First-principles data

formula  space group  case  theory  remark  E_form [eV]
intermetallic Cu3ZnAl2  Imma, no. 74  Al(Zn)^0, 24-site supercell, all Δμ = 0 relative to the elemental phases  DFT-HSE06  doubtful: it includes the strain energy of another functional's geometry  0.19
Ta5Pd  P4/mmm  neutral H interstitial, 24-atom cell, from the pure elements  PET-OMat-S (machine-learned potential)  -  -0.25
lanthanum platinum silicide (La3PtSi3)  P-1, no. 2  Va(Si)^0 (next to 2 Si), 28-site supercell, all Δμ = 0 relative to the elemental phases  DFT-r2SCAN  -  2.32
Hf6N2O  P-31m  neutral N vacancy, 27-atom cell, from the pure elements  SevenNet-l3i5 (machine-learned potential)  -  3.39
Cd5MgSTe5  P3m1, no. 156  Cd(Te)^0 (site 1 of 5), 36-site supercell, all Δμ = 0 relative to the elemental phases  DFT-r2SCAN  -  3.43
intermetallic Nb3Mo3PtAl  R3, no. 146  Mo(Nb)^0, 32-site supercell, all Δμ = 0 relative to the elemental phases  PET-MAD-S 1.6 (machine-learned potential)  -  0.22
K4H3F  I4/mmm, no. 139  Va(K)^0 (next to 2 F and 4 H), 32-site supercell, all Δμ = 0 relative to the elemental phases  DFT-PBEsol  -  3.15
Pd2GeO6  -  neutral O vacancy (next to 1 Ge and 2 Pd) in a sheet, 27-atom cell, from the pure elements  MACE-MPA-0 (machine-learned potential)  -  1.95
Ba2Ag4Sn3Bi  P-4m2  neutral Ba-on-Ag antisite (site 2 of 3), 30-atom cell, from the pure elements  DFT-r2SCAN  doubtful  0.92
ZrHf3S6Se2  P3m1, no. 156  Va(S)^0 (site 3 of 6), 48-site supercell, all Δμ = 0 relative to the elemental phases  rVV10  -  4.32
Co4B3  C2/c  neutral Co vacancy (site 1 of 2), 42-atom cell, B-rich  DFT-PBEsol  -  1.19
lutetium copper oxide (LuCuO2)  P63/mmc, no. 194  Cu(Lu)^0, 32-site supercell, all Δμ = 0 relative to the elemental phases  PET-OMat-S (machine-learned potential)  -  8.61